Task: estimate the r2SCAN result for Ga4SeTe5 in Imm2 (on the lattice of Sb4SeTe5).
Answer: DOS within ~0.2 eV of E_F 0.524 states/eV per atom

Q: What does MACE-MPA-0 (machine-learned potential) give for Sc5In3 in C2/m (remark: doubtful)?
A: The ΔE_f is -0.36 eV atom⁻¹.